magnesium zinc manganese oxide (Mg2ZnMnO4) (space group I-42m); r2SCAN+U; nearest neighbours (Mg–O) 1.97 Å; nearest neighbours (Zn–O) 1.98 Å; nearest neighbours (Mn–O) 2.06 Å
SrCuSn3 (space group I4mm); DFT-r2SCAN; states at Fermi level with spin-orbit coupling 0.26 per eV per atom
Tl3SmBi2S6 (space group C2/m); r2SCAN+rVV10; electron density of states mass 0.29 m_e; effective density of conduction states at 300 K 4e+18 per cm³; distance to the next conduction band 0.93 eV; hole mass 0.92 m_e; hole density of states mass 0.95 m_e; effective density of valence states at 300 K 2.3e+19 per cm³
potassium protactinium neptunium nitride (K2PaNpN4) (space group P2/m); DFT-r2SCAN; mean electron effective mass 3.30 electron masses
TiCs2Te2S (space group C2/m); r2SCAN+rVV10; volume 42.3 Å³ per atom
lanthanum yttrium zinc germanide (LaYZn2Ge2) (space group P63/mmc); DFT-r2SCAN; unscreened plasma energy of free electrons 2.28 eV; least unscreened plasma energy over polarisations 1.79 eV; lowest plasmon 14.06 eV; sunlight absorbed by an opaque piece 50 %; daylight through a 10 nm film 24 %; width of hyperbolic range 0.03 eV
MnRaO2Br (space group Cmcm); DFT-HSE06; calculated band gap 4.60 eV
GeSi2P4 (space group P-42m); DFT-r2SCAN; elastic constant (C11) 127 GPa; elastic constant (C12) 52.4 GPa; elastic constant (C13) 42.8 GPa; elastic constant (C33) 127 GPa; elastic constant (C44) 65.7 GPa; elastic constant (C66) 76.3 GPa